Simulation summary

Crystal & Case & Functional & Remark & Result \\
\hline
bare Pnma-NiSi(010) (shortest cell edge along b) & surface Ni atom (bonded to 5 Si, and to Al of the adsorbate; 0.1 Å below the adsorbate-free surface's top heavy atom) beside reacted AlMe3 (split into C2H6Al (on Ni and Si) and CH3 (on Si)), coverage 0.89 per nm² & RPBE ΔSCF on r2SCAN+rVV10 geometries & its lab check passed, but had no case like this; the thin slab distorts; the surface is metastable, as it has a lower form; its calibration, in a metal, may not carry over; other products may be lower & Ni 2p3/2 BE (vs. EF, one-point calibration to experiment) 853.11 eV \\
bare (110) face of NiAl & surface Ni atom (bonded to 6 Al and 4 Ni, and to Mo of the adsorbate; 0.2 Å below the adsorbate-free surface's top heavy atom) beside reacted MoOCl4 (split into Cl3MoO (on Al and Ni) and Cl (on Al and Ni)), coverage 1.08 per nm² & RPBE ΔSCF on r2SCAN+rVV10 geometries & its lab check passed, but had no case like this; other products may be lower & Ni 2p3/2 BE (vs. EF, one-point calibration to experiment) 853.31 eV; Ni 2p3/2 BE shift from the substrate signal 0.44 eV \\